First-principles data

compound; symmetry; method; G-modulus [GPa]; Young's modulus (Y) [GPa]
Mn1 Mo2 O4; Fd-3m; r²SCAN+U; 38; 105
Cr1 Mn6 O7; C2/m; r²SCAN+U; 64; 169
Ti7Tc3O20; I41md; r²SCAN+U; 109; 284
F4 Fe1; P2_12_12; r²SCAN; 16; 40
Th2Mn2In; Cmmm; r²SCAN; 33; 84
O2 V1; Pca2_1; r²SCAN+U; 104; 271
PbCu2O2; C2/c; r²SCAN; 20; 53
C3 Hf2 Mn4 Zn3; Cmcm; r²SCAN; 107; 246
N2 Re1 W1; P-3m1; r²SCAN; 218; 552
Cr2 Rb3 Se4; C2/c; r²SCAN+rVV10; 10; 27
Fe2 O19 Ti8; Amm2; r²SCAN+U; 82; 214
CsRbKAuPb3Sn; Pc; r²SCAN; 8; 20